Computed values

trigonal Bi₂Hg (#164), (112̄0) surface plane, 9.0 Å slab | r2SCAN | theoretical lowest direct band-gap energy E_dir 0.774 eV
monoclinic ZrHfS₂Se₂ (#8), two-dimensional structure, number of layers: 3 | vdW-DF3-opt2 | theoretical lowest direct band-gap energy E_dir 0.689 eV
tetragonal La₅As₄Bi (#139), (110) surface plane, 9.3 Å slab | HSE12s (remark: doubtful: the gap is so narrow that the bands may be crossed or inverted) | theoretical lowest direct band-gap energy E_dir 0.064 eV
marrite (PbAgAsS₃), (001) surface plane, 3.6 Å slab | HSE12 | theoretical lowest direct band-gap energy E_dir 2.825 eV
monoclinic CuGe₂As₃ (#9) | HSE06 | theoretical lowest direct band-gap energy E_dir 0.161 eV
Rb2LiAs (Cmcm), (010) surface, 20.5 Å film | HSE06 (remark: doubtful: the run may have ended in a false, metastable or unconverged electronic or spin state) | theoretical lowest direct band-gap energy E_dir 0.837 eV
monoclinic Sc₄N₂Se₃ (#12), (010) surface plane, 3.7 Å slab | HSE06 | theoretical lowest direct band-gap energy E_dir 3.562 eV
Te (P3121) | r2SCAN | theoretical lowest direct band-gap energy E_dir 0.528 eV [observed: band gap = 0.33 eV (hexagonal)]
orthorhombic Ag₂GeS₂Se (#36), (100) surface plane, 11.8 Å slab | HSE06 | theoretical lowest direct band-gap energy E_dir 2.043 eV
monoclinic HgCsBrI₂ (#11), (001) surface plane, 8.2 Å slab | LDA | theoretical lowest direct band-gap energy E_dir 2.356 eV
orthorhombic B₅PAs₂Sb₂ (#44), (010) surface plane, 6.9 Å slab | HISS | theoretical lowest direct band-gap energy E_dir 1.573 eV
rhombohedral ScRbTe₂ (#166), (112̄0) surface plane, 8.5 Å slab | HSE06 | theoretical lowest direct band-gap energy E_dir 2.160 eV
tetragonal Cd₃BeS₄ (#121), (100) surface plane, 14.0 Å slab | EV93 | theoretical lowest direct band-gap energy E_dir 1.133 eV
triclinic AlInSe₂ (#2), (010) surface plane, 5.0 Å slab | r2SCAN | theoretical lowest direct band-gap energy E_dir 1.895 eV
Cd3Zn2Se2Te3 (Imm2), (100) surface, 8.7 Å film | HISS | theoretical lowest direct band-gap energy E_dir 2.431 eV
trigonal Al₂GaBP₄ (#156), (112̄0) surface plane, 7.4 Å slab | HSE03 | theoretical lowest direct band-gap energy E_dir 1.989 eV